With DFT-HSE06, we obtain for Sn3Si5GeC3 (space group Cm, monoclinic) (remark: doubtful: the gap is so narrow that the bands may be inverted) a mean electron effective mass of 0.12 m_e. Calculations on Sn6SeTe5 (space group C2/m, monoclinic) with DFT-HSE06 (remark: doubtful: the gap is so narrow that the bands may be inverted) yield a mean electron effective mass of 0.11 m_e. With DFT-PBEsol, we obtain for CdHfN2 (space group R-3m, rhombohedral) a mean electron effective mass of 0.22 m_e. Calculations on cubic antiperovskite K3OBr with WC yield a mean electron effective mass of 0.36 m_e. Calculations on Cs3VO2S2 (space group Imm2, orthorhombic) with DFT-PBEsol yield a mean electron effective mass of 1.71 m_e. Calculations on BeZn2S2Se (space group I-4m2, tetragonal) with DFT-r2SCAN yield a mean electron effective mass of 0.21 m_e. With DFT-PBEsol, we obtain for PbCdSe2 (space group Pmc21, orthorhombic) a mean electron effective mass of 0.45 m_e. With DFT-HSE06, we obtain for Ag2SiS2Te (space group Imm2, orthorhombic) (remark: doubtful) a mean electron effective mass of 0.19 m_e. Calculations on Al2S2BrI (space group Pmm2, orthorhombic) with rVV10 yield a mean electron effective mass of 0.45 m_e. Calculations on Sn3GeS8 (space group P1) with DFT-PBEsol yield a mean electron effective mass of 0.30 m_e. With r2SCAN+D3(BJ), we obtain for Hg3Ga3TeSe2I3 (space group P31m) a mean electron effective mass of 0.14 m_e. With DFT-r2SCAN, we obtain for MgHg2S3 (space group Cmc21, orthorhombic) a mean electron effective mass of 0.15 m_e. With rVV10, we obtain for BiSnSbTe4 (space group R3m, rhombohedral) (remark: doubtful: the gap is so narrow that the bands may be inverted) a mean electron effective mass of 0.11 m_e. Calculations on K2GaCl5 (space group I4mm) with DFT-PBEsol yield a mean electron effective mass of 0.59 m_e. With DFT-r2SCAN, we obtain for Ca2PtSe (space group P4/mmm, tetragonal) (remark: doubtful: two programs disagree under PBEsol) a mean electron effective mass of 0.18 m_e. Calculations on LuHfNO2 (space group I212121, orthorhombic) with DFT-PBEsol yield a mean electron effective mass of 0.48 m_e.